Simulation summary

compound	symmetry	case	method	remark	result
Co(CO)(NO) on the Al/Co-terminated (110) surface of CoAl at an initial O coverage of 11.0 atoms nm⁻²	-	lateral cell area: 0.91 nm²	optB88-vdW//rev-vdW-DF2	the same calculation in rev-vdW-DF2 missed its lab check on clean surfaces; the surface itself rearranges	formation energy relative to Co(s), CH4(g), H2O(g), NH3(g) and H2(g) 3.66 eV
orthorhombic zirconium disilicide	Cmcm, orthorhombic	Ar bound to the Si vacancy, minimum-energy site among the crystallographically distinct Si positions	PBEsol on rescaled r2SCAN geometries	not checked against measurements; includes the vacancy's move to another kind of site	common logarithm of the vacancy content per matrix atom that puts half of the Ar in Ar–vacancy complexes at 100 °C -52.1; common logarithm of the vacancy content per matrix atom that puts half of the Ar in Ar–vacancy complexes at 400 °C -29.1; common logarithm of the vacancy content per matrix atom that puts half of the Ar in Ar–vacancy complexes at 800 °C -18.4
bare GaN (10-10) substrate	-	Al atom (bonded to 2 C, and to N of the surface) of intact adsorbed AlMe3, θ = 1.01 nm⁻²	r2SCAN ΔSCF on r2SCAN+rVV10 geometries	not checked against measurements; partly dissociated, with a bond stretched by over 18%; at best metastable, as a reacted form is lower	ΔBE(Al 2p3/2) vs. Al bonded to 3 C in AlMe3(g) -0.80 eV; initial-state contribution to the Al 2p3/2 core-level binding-energy shift relative to Al bonded to 3 C in gaseous AlMe3 0.83 eV; final-state term of the Al 2p3/2 CLS (total minus initial-state part) relative to Al bonded to 3 C in gaseous AlMe3 -1.63 eV
O vacancy with added S near the amorphous SiO2/amorphous InGaZnO4 interface	-	d_int = 6.4 Å (in a-InGaZnO4, from interface #1)	HISS	one site in one model; not checked against measurements	binding energy of S relative to a free S atom (positive if bound), charge state +1 before and after binding 3.15 eV; binding energy of S relative to a free S atom (positive if bound), charge state 0 before and after binding 4.61 eV; binding energy Eb referenced to an isolated S atom, positive for a bound state, for the Fermi level at the conduction band minimum of amorphous InGaZnO4 4.61 eV
initially clean ZrN(100) after adsorption of 7.2 Cl atoms per nm²	-	A = 0.84 nm² per surface cell	rev-vdW-DF2//r2SCAN+rVV10	-	work function 5.93 eV; shift in work function (ΔΦ) caused by the surface modification 3.21 eV
the reaction Al(CH3)2F* → Al(CH3)2* + F* on Al-terminated D023-ZrAl3(110)	-	-	RPBE//rev-vdW-DF2	-	Ea from the adsorbed reactant 0.42 eV; saddle-point energy with respect to the gaseous reactant -0.36 eV
La on Al's site near the interface of amorphous Al2O3 on amorphous InGaZnO4	-	0.7 Å into the amorphous InGaZnO4 from interface 2, at a site bonded to 4 O	HSE06	one site in one model; shallow levels aren't counted; includes a wider rearrangement of the stack	charge state stable throughout the band gap of amorphous InGaZnO4 0.00 e
TaI2* dissociation to TaI* + I* over Al-precovered, Al-terminated Al3Ta(110) (17.2 adatoms/nm²)	-	lateral cell area: 1.4 nm²	harmonic transition-state theory on rev-vdW-DF2	this method missed its lab check on clean surfaces' barriers; the surface itself rearranges; an adsorbed state may be short-lived; the products may have a lower form, or attract	log10 kb (s⁻¹ per site, unit coverages) at 300 °C 13.1
HfSi(210) surface reaction SiF3CH3* → SiF2CH3* + F* (Si-terminated slab, cell edges b < c < a)	-	-	optB88-vdW//rev-vdW-DF2	the same calculation in rev-vdW-DF2 missed its lab check; DFT didn't follow the whole path	Ea from the adsorbed reactant 0.43 eV; saddle-point energy with respect to the gaseous reactant -0.23 eV
Al0.75Sc0.25N:P (wurtzite, 4.17% of anion sites substituted)	-	0 GPa, one Al36Sc12P2N46 quasirandom supercell, spatially uniform +P to −P switching through P6_3/mmc	r2SCAN+rVV10	not checked against measurements	barrier height for polarization switching 188.2 meV per formula unit; ΔE(reversed − initial), same dopant site occupancy 37.3 meV per formula unit; spontaneous polarisation along c, taken as half the switched charge 112.0 μC/cm²
single adsorbed Sn atom on θ-TaN(0001) bearing a full NH layer at the next N positions	-	-	RPBE	the same calculation in r2SCAN+rVV10 missed its lab check on barriers; an idealized termination	lowest hopping diffusion barrier 0.383 eV
clean (110) surface of molybdenum	-	surface Mo atom (bonded to 10 Mo, and to Ti and I of the adsorbate; level with the adsorbate-free surface's top heavy atom; one of 2 alike) beside intact adsorbed TiI4, θ = 0.89 nm⁻²	r2SCAN on r2SCAN+rVV10 geometries	partly dissociated, with a bond stretched by over 18%; at best metastable, as a reacted form is lower	Bader effective charge of molybdenum in the ground state -0.07 e; QTAIM charge of Mo in the presence of the core hole, including the hole's charge -0.52 e